Within DFT-r2SCAN, pyrite-type platinum diarsenide is found to have a minimum optical phonon frequency ω$_{min}$ at the Γ point (imaginary modes negative) of 106.3 cm^-1.

Within vdW-DF-cx, bismuth monotelluride (space group R-3m, #166) (-1% equibiaxial strain in (0001)) is found to have a theoretical band gap of 0.00 eV.

NbTi$_{2}$Mo$_{3}$N$_{6}$ (space group P3m1, #156) was studied in DFT-PBE, where its DOS within ~0.4 eV of E$_{F}$ equals 0.535 states/eV per atom.

Within DFT-PBEsol, HfMoN2 (space group P-3m1) is found to have an elastic stiffness constant C$_{33}$ of 739.9 GPa, an elastic stiffness constant C$_{44}$ of 247.4 GPa, a Poisson's ratio (Hill) of 0.231, a longitudinal wave velocity of the polycrystalline aggregate of 7.079 km s⁻¹, a transverse elastic wave velocity in the polycrystal of 4.187 km s⁻¹ and a Debye temperature derived from elastic moduli of 627.3 K.

Ti2Si3C5 (space group R3m) (on the lattice of Sn2Si3C5) was studied in rev-vdW-DF2, where its DOS within ~0.2 eV of E$_{F}$ equals 0.412 states/eV per atom.

PbSnCl$_{4}$ (space group R-3m, #166) was studied in rev-vdW-DF2, where its theoretical band gap equals 2.26 eV.

ordered W$_{0.5}$Mo$_{0.5}$Al$_{5}$ (space group P312, #149) was studied in PET-OMat-S (machine-learned potential), where its V/N equals 15.4 Å³ per atom.

Within LAK, WSnSe4 (space group P-6m2) (+1.2% biaxial strain in the (0001) plane) is found to have a DOS within ~0.2 eV of E$_{F}$ of 0.169 states/eV per atom.